Calculated properties

formula	symmetry	theory	result
tetragonal BaSrSnO$_{4}$	I4mm, no. 107	r2SCAN+rVV10	hydrogenic donor ionization energy E$_{D}$ 20.83 meV; a$_{B}$* of a hydrogen-like donor 18.0 Å; static relative permittivity ε$_{r}$ screening a point charge 19.0
cotunnite-type calcium hydride	-	r2SCAN meta-GGA	hydrogenic donor ionization energy E$_{D}$ 149.06 meV; a$_{B}$* of a hydrogen-like donor 4.4 Å; static relative permittivity ε$_{r}$ screening a point charge 10.9
LiH	Fm-3m	r2SCAN meta-GGA	hydrogenic donor ionization energy E$_{D}$ 41.18 meV; a$_{B}$* of a hydrogen-like donor 12.3 Å; static relative permittivity ε$_{r}$ screening a point charge 13.4
orthorhombic ZrSn$_{2}$O$_{6}$	Pbcn, no. 60	r2SCAN meta-GGA	hydrogenic donor ionization energy E$_{D}$ 27.27 meV; a$_{B}$* of a hydrogen-like donor 16.4 Å; static relative permittivity ε$_{r}$ screening a point charge 15.9
monoclinic NaLuO$_{2}$	C2/m, no. 12	GGA-PBEsol	hydrogenic donor ionization energy E$_{D}$ 23.39 meV; a$_{B}$* of a hydrogen-like donor 17.6 Å; static relative permittivity ε$_{r}$ screening a point charge 17.3
LiMg6Zn2ScO10	C2/m	r2SCAN meta-GGA	hydrogenic donor ionization energy E$_{D}$ 37.42 meV; a$_{B}$* of a hydrogen-like donor 13.6 Å
antiferroelectric orthorhombic lead hafnate	-	r2SCAN meta-GGA	hydrogenic donor ionization energy E$_{D}$ 0.900 meV; a$_{B}$* of a hydrogen-like donor 92.2 Å; static relative permittivity ε$_{r}$ screening a point charge 89.6
kyanite-type Al$_{2}$GeO$_{5}$	-	r2SCAN meta-GGA	hydrogenic donor ionization energy E$_{D}$ 105.25 meV; a$_{B}$* of a hydrogen-like donor 8.0 Å; static relative permittivity ε$_{r}$ screening a point charge 8.6
Li3Mg2Ga3O8	R-3m	r2SCAN meta-GGA	hydrogenic donor ionization energy E$_{D}$ 40.58 meV; a$_{B}$* of a hydrogen-like donor 12.4 Å; static relative permittivity ε$_{r}$ screening a point charge 14.0
orthorhombic BaIn$_{2}$O$_{4}$	Pnma, no. 62	r2SCAN+rVV10	hydrogenic donor ionization energy E$_{D}$ 24.59 meV; a$_{B}$* of a hydrogen-like donor 21.3 Å; static relative permittivity ε$_{r}$ screening a point charge 13.6
Y2O2(CO3)	Cm	r2SCAN meta-GGA	hydrogenic donor ionization energy E$_{D}$ 168.08 meV; a$_{B}$* of a hydrogen-like donor 3.7 Å; static relative permittivity ε$_{r}$ screening a point charge 12.7
BiGa2Al(BO3)4	C2	r2SCAN meta-GGA	hydrogenic donor ionization energy E$_{D}$ 148.16 meV; a$_{B}$* of a hydrogen-like donor 4.1 Å; static relative permittivity ε$_{r}$ screening a point charge 12.9
tetragonal InSb$_{2}$O$_{4}$Cl	P4/mmm, no. 123	r2SCAN meta-GGA	hydrogenic donor ionization energy E$_{D}$ 5.98 meV; a$_{B}$* of a hydrogen-like donor 42.2 Å; static relative permittivity ε$_{r}$ screening a point charge 28.8
Lu3Ga5O12	Ia-3d	r2SCAN meta-GGA	hydrogenic donor ionization energy E$_{D}$ 32.24 meV; a$_{B}$* of a hydrogen-like donor 16.8 Å; static relative permittivity ε$_{r}$ screening a point charge 13.2